First-principles data

compound; space group; system; functional; remark; result
Sc4Ga2CN; P-3m1, trigonal; neutral point defect V(Sc) (next to 3 C), 32-atom cell; PBEsol; -; density of electronic states g(E) within roughly 0.4 eV on either side of the Fermi level 0.627 states/eV per atom
RhCo4; P-6m2; -; vdW-DF-cx; -; "density of electronic states g(E) within roughly 0.4 eV on either side of the Fermi level 1.163 states/eV per atom; DOS spin polarization near EF -27.63 %; largest local spin magnetic moment μ_spin 1.799 μB"
nickel cobalt germanide (NiCo2Ge2); Pmma, orthorhombic; point defect In(Ge) (9-fold site), 1 in 12; r2SCAN; -; density of electronic states g(E) within roughly 0.4 eV on either side of the Fermi level 0.668 states/eV per atom
TiNbMo6 intermetallic; P4/mmm, tetragonal; -; HISS; -; density of electronic states g(E) within roughly 0.4 eV on either side of the Fermi level 0.523 states/eV per atom
NbPdSi; Pnma; -; r2SCAN; -; density of electronic states g(E) within roughly 0.4 eV on either side of the Fermi level 0.532 states/eV per atom
La4NP2Bi; Cmcm, orthorhombic; -; HSE06; -; density of electronic states g(E) within roughly 0.4 eV on either side of the Fermi level 0.126 states/eV per atom
TaNb6Pd intermetallic; I4/mmm, tetragonal; neutral point defect Nb(Pd), 32-atom cell; r2SCAN; -; density of electronic states g(E) within roughly 0.4 eV on either side of the Fermi level 0.939 states/eV per atom
CaAg5In; I-4m2; neutral He interstitial, 28-atom cell; GAM; -; density of electronic states g(E) within roughly 0.4 eV on either side of the Fermi level 0.366 states/eV per atom
SrPd2In intermetallic; Pmmn, orthorhombic; -; SCAN+rVV10; -; density of electronic states g(E) within roughly 0.4 eV on either side of the Fermi level 0.357 states/eV per atom
cobalt tin oxide (CoSnO3); R-3, rhombohedral; -; PBEsol; -; "density of electronic states g(E) within roughly 0.4 eV on either side of the Fermi level 0.593 states/eV per atom; DOS spin polarization near EF -98.28 %; largest local spin magnetic moment μ_spin 2.537 μB"
LaPdHg intermetallic; P31m, trigonal; point defect Co(Pd) (next to 6 Hg and 3 La), 1 in 9; HSE06; -; "density of electronic states g(E) within roughly 0.4 eV on either side of the Fermi level 0.572 states/eV per atom; DOS spin polarization near EF -0.58 %; total magnetization of the cell 1.913 μB; largest local spin magnetic moment μ_spin 1.997 μB"
ZrCuGa intermetallic; Imm2, orthorhombic; neutral point defect V(Cu), 24-atom cell; PBEsol; -; density of electronic states g(E) within roughly 0.4 eV on either side of the Fermi level 0.683 states/eV per atom
La4SnSbSe2; P2/m, monoclinic; neutral point defect V(Sn), 32-atom cell; HSEsol; -; density of electronic states g(E) within roughly 0.4 eV on either side of the Fermi level 0.355 states/eV per atom
Mn2Ni4Au2N; I4/mmm; -; optB88-vdW; not the ground state; "density of electronic states g(E) within roughly 0.4 eV on either side of the Fermi level 0.656 states/eV per atom; DOS spin polarization near EF -19.50 %; largest local spin magnetic moment μ_spin 3.246 μB"
1T-TiS2; P-3m1; -; rVV10; -; density of electronic states g(E) within roughly 0.4 eV on either side of the Fermi level 0.255 states/eV per atom
CrPdAs; Pnma; -; mBEEF; -; "density of electronic states g(E) within roughly 0.4 eV on either side of the Fermi level 0.363 states/eV per atom; DOS spin polarization near EF 22.61 %; largest local spin magnetic moment μ_spin 3.542 μB"
Fe5Pt2PdNi2 intermetallic; P4/mmm, tetragonal; -; r2SCAN; -; "density of electronic states g(E) within roughly 0.4 eV on either side of the Fermi level 0.669 states/eV per atom; DOS spin polarization near EF -57.85 %; largest local spin magnetic moment μ_spin 3.246 μB"
Rb2NbCl6; Fm-3m; Te substituting for Cl, 1 in 24; r2SCAN; -; density of electronic states g(E) within roughly 0.4 eV on either side of the Fermi level 0.710 states/eV per atom
NbRh2Cu intermetallic; P4/mmm, tetragonal; point defect Li(Cu), 1 in 8; r2SCAN; -; density of electronic states g(E) within roughly 0.4 eV on either side of the Fermi level 0.290 states/eV per atom
Sc2Ni5Cu5 intermetallic; Pmmm, orthorhombic; neutral point defect V(Sc) (next to 10 Cu and 8 Ni), 24-atom cell; r2SCAN; -; density of electronic states g(E) within roughly 0.4 eV on either side of the Fermi level 0.736 states/eV per atom
InB4N4P; R3m, rhombohedral; neutral point defect V(P), 40-atom cell; PBEsol; -; density of electronic states g(E) within roughly 0.4 eV on either side of the Fermi level 0.160 states/eV per atom
aluminum hafnium zirconium carbide (Al4Hf2ZrC6); R-3m, rhombohedral; neutral point defect V(Zr), 52-atom cell; HISS; -; density of electronic states g(E) within roughly 0.4 eV on either side of the Fermi level 0.185 states/eV per atom
LaPd8Cu4 intermetallic; C2/m, monoclinic; -; HSE06; -; density of electronic states g(E) within roughly 0.4 eV on either side of the Fermi level 0.322 states/eV per atom
WC-type MoN; P-6m2; Mg substituting for Mo, 1 in 27; r2SCAN+D3(BJ)-ATM; -; density of electronic states g(E) within roughly 0.4 eV on either side of the Fermi level 0.513 states/eV per atom